At the ωB97M-V//ωB97X-D3(BJ) level, the appearance of Br⁺ from gaseous SiH2FBr under electron impact (co-products: SiH2F + 2 e⁻) (remark: not checked against measurements) shows a thermochemical threshold energy at 0 K of 15.83 eV.

At the PBE0-D3(BJ)//ωB97X-D3(BJ) level, the gas-phase dissociative ionization e⁻ + MePO3H2 → CH2P(O)(OH)2⁺ (rearranged) + H + 2 e⁻ (parent molecule: methylphosphonic acid) (remark: not checked against measurements) shows a thermochemical threshold energy at 0 K of 12.46 eV.

At the PBE0-D3(BJ)//ωB97X-D3(BJ) level, the appearance of Cl⁺ from gaseous RhHCl under electron impact (co-products: RhH + 2 e⁻) (remark: not checked against measurements) shows a thermochemical threshold energy at 0 K of 16.14 eV.

According to ωB97M-V//ωB97X-D3(BJ), the gas-phase dissociative electron attachment e⁻ + SiH2(iPr) → SiH2 + iPr⁻ (remark: not checked against measurements) has a thermochemical threshold energy at 0 K of 2.60 eV.

According to ωB97M-V//ωB97X-D3(BJ), the gas-phase dissociative ionization e⁻ + GeCl2(NMe2) → GeCl2 + NMe2⁺ + 2 e⁻ (remark: not checked against measurements; a ground state's spin is unsure; the ion is taken intact, though it has a lower isomer) has a thermochemical threshold energy at 0 K of 9.97 eV.

According to ωB97M-V//ωB97X-D3(BJ), the gas-phase dissociative electron attachment e⁻ + TiF4(NMe3) → TiF4⁻ + NMe3 (remark: not checked against measurements) has a thermochemical threshold energy at 0 K of -0.79 eV.

At the ωB97M-V//ωB97X-D3(BJ) level, the gas-phase dissociative ionization e⁻ + Hacnac → CH3C(O)CHC(CH3)NH + CH3⁺ + 2 e⁻ (parent molecule: 4-methylamino-3-penten-2-one) shows a thermochemical threshold energy at 0 K of 13.10 eV.

At the PBE0-D3(BJ)//ωB97X-D3(BJ) level, the process e⁻ + AlCl(OH2) → AlCl⁻ + H2O (DEA, gas phase) (remark: not checked against measurements) shows a thermochemical threshold energy at 0 K of 0.06 eV.

At the ωB97M-V//ωB97X-D3(BJ) level, the appearance of O⁺ from gaseous BrNO under electron impact (co-products: NBr + 2 e⁻) (remark: not checked against measurements) shows a thermochemical threshold energy at 0 K of 19.22 eV.

At the PBE0-D3(BJ)//ωB97X-D3(BJ) level, the gas-phase dissociative electron attachment e⁻ + GeMe2I2 → GeMe2I⁻ + I (remark: not checked against measurements) shows a thermochemical threshold energy at 0 K of 0.81 eV.

According to B2GP-PLYP-D3(BJ)//ωB97X-D3(BJ), the dissociative (e,2e) ionization of gas-phase MoBr(CO)2 to CO⁺ and neutral MoBr(CO) (remark: not checked against measurements; a ground state's spin is unsure) has a thermochemical threshold energy at 0 K of 15.49 eV.

According to ωB97M-V//ωB97X-D3(BJ), the appearance of O⁺ from gaseous COCl2 under electron impact (co-products: CCl2 + 2 e⁻) (remark: not checked against measurements; unsure, as CCSD(T) disagrees) has a thermochemical threshold energy at 0 K of 20.96 eV.

According to PBE0-D3(BJ)//ωB97X-D3(BJ), the gas-phase dissociative ionization e⁻ + Zn(SiMe3) → Zn + SiMe3⁺ + 2 e⁻ (remark: not checked against measurements) has a thermochemical threshold energy at 0 K of 6.88 eV.

According to B2GP-PLYP-D3(BJ)//ωB97X-D3(BJ), the SiI3⁻ + F dissociation channel of electron attachment to an isolated SiFI3 molecule (remark: not checked against measurements) has a thermochemical threshold energy at 0 K of 2.89 eV.

According to PBE0-D3(BJ)//ωB97X-D3(BJ), dissociative ionization of gaseous ZnCl(OCH2CF3) to ZnCl⁺ + OCH2CF3 + 2e⁻ by electron impact (remark: not checked against measurements) has a thermochemical threshold energy at 0 K of 12.48 eV.

According to PBE0-D3(BJ)//ωB97X-D3(BJ), the gas-phase dissociative ionization e⁻ + cyclohexanone → C6H9O⁺ (SMILES O=C1[CH]CCCC1) (rearranged) + H + 2 e⁻ has a thermochemical threshold energy at 0 K of 11.17 eV.

At the PBE0-D3(BJ)//ωB97X-D3(BJ) level, the gas-phase dissociative electron attachment e⁻ + WO2(OMe)2 → WO2(OMe)⁻ + OCH3 (remark: not checked against measurements) shows a thermochemical threshold energy at 0 K of 2.56 eV.

According to PBE0-D3(BJ)//ωB97X-D3(BJ), the gas-phase dissociative electron attachment e⁻ + ZrHF3 → ZrHF2 + F⁻ (remark: not checked against measurements) has a thermochemical threshold energy at 0 K of 3.48 eV.

At the B2GP-PLYP-D3(BJ)//ωB97X-D3(BJ) level, the appearance of O⁺ from gaseous CrO2(NH2)2 under electron impact (co-products: CrO(NH2)2 + 2 e⁻) (remark: not checked against measurements; the double hybrid and the other functionals disagree; a structure keeps a stray imaginary mode; spin-contaminated) shows a thermochemical threshold energy at 0 K of 19.95 eV.

According to PBE0-D3(BJ)//ωB97X-D3(BJ), the gas-phase dissociative ionization e⁻ + Hf(NMe2)(OH) → Hf(NMe2)⁺ + OH + 2 e⁻ (remark: not checked against measurements) has a thermochemical threshold energy at 0 K of 11.38 eV.

According to ωB97M-V//ωB97X-D3(BJ), H-atom loss on electron ionization of gaseous SiH(NH2)3 (products: Si(NH2)3⁺ + H + 2 e⁻) (remark: not checked against measurements) has a thermochemical threshold energy at 0 K of 9.31 eV.

At the ωB97M-V//ωB97X-D3(BJ) level, the gas-phase dissociative ionization e⁻ + GeCl(NMe2)2 → Ge(NMe2)2⁺ + Cl + 2 e⁻ (remark: not checked against measurements) shows a thermochemical threshold energy at 0 K of 9.55 eV.

At the B2GP-PLYP-D3(BJ)//ωB97X-D3(BJ) level, the gas-phase dissociative electron attachment e⁻ + FeF(CO) → FeF⁻ + CO (remark: not checked against measurements; spin-contaminated) shows a thermochemical threshold energy at 0 K of 0.15 eV.

According to B2GP-PLYP-D3(BJ)//ωB97X-D3(BJ), the gas-phase dissociative electron attachment e⁻ + Cu(vtms) → Cu⁻ + SiMe3(vinyl) (vtms: vinyltrimethylsilane) (remark: not checked against measurements) has a thermochemical threshold energy at 0 K of -0.66 eV.